{"compound": "Sc3Cu6Ga5", "space_group": "C2/m", "system": "neutral Sc vacancy (12-fold site), 28-atom cell, from the pure elements", "method": "HSE06", "remark": "doubtful: it includes the strain energy of another functional's geometry", "formation energy [eV]": 2.91}
{"compound": "Y4AsTe3", "space_group": "Cmmm", "system": "neutral N interstitial, 32-atom cell, from the pure elements", "method": "PET-OMat-S (machine-learned potential)", "formation energy [eV]": -1.02}
{"compound": "Bi3Ca5O12", "space_group": "P-62m", "system": "Bi_{i}× center, 40-atom supercell, referenced to the pure elements", "method": "PET-MAD-S 1.6 (machine-learned potential)", "formation energy [eV]": 0.78}
{"compound": "AgNCO", "space_group": "R-3", "system": "neutral O vacancy, 24-atom cell, from the pure elements", "method": "HSE06", "formation energy [eV]": 0.11}
{"compound": "AgAu6Sn", "space_group": "P-6m2", "system": "Ag_{Au}× center (site 2 of 2), 24-atom supercell, referenced to the pure elements", "method": "TM", "remark": "doubtful: it includes the strain energy of another functional's geometry", "formation energy [eV]": -0.08}
{"compound": "GeLu2O7Si", "space_group": "Cm", "system": "Cu_{i}× center, 33-atom supercell, referenced to the pure elements", "method": "r2SCAN", "formation energy [eV]": 3.93}
{"compound": "AlAs2B2P", "space_group": "Imm2", "system": "V_{As}× center, 30-atom supercell, referenced to the pure elements", "method": "SCAN+rVV10", "remark": "doubtful: it includes the strain energy of another functional's geometry", "formation energy [eV]": 4.64}
{"compound": "Ru2Ta3W", "space_group": "P4/mmm", "system": "V_{Ta}× center (8-fold site), 24-atom supercell, referenced to the pure elements", "method": "PBEsol", "formation energy [eV]": 1.80}
{"compound": "AsPt5Zr", "space_group": "P4/mmm", "system": "V_{Zr}× center, 28-atom supercell, referenced to the pure elements", "method": "PET-MAD-S 1.6 (machine-learned potential)", "formation energy [eV]": 4.56}
{"compound": "Ge5Se3SnTe3", "space_group": "Cm", "system": "Se_{Ge}× center (site 5 of 5), 36-atom supercell, referenced to the pure elements", "method": "PBEsol", "remark": "doubtful", "formation energy [eV]": 0.98}
{"compound": "C4NZr5", "space_group": "C2/m", "system": "V_{C}× center (site 2 of 2), 30-atom supercell, referenced to the pure elements", "method": "SOGGA", "remark": "doubtful: it includes the strain energy of another functional's geometry", "formation energy [eV]": 0.95}
{"compound": "Cu2HgS2Se2Sn", "space_group": "C2", "system": "Sn_{Hg}× center, 32-atom supercell, referenced to the pure elements", "method": "LDA", "remark": "doubtful: it includes the strain energy of another functional's geometry", "formation energy [eV]": 0.45}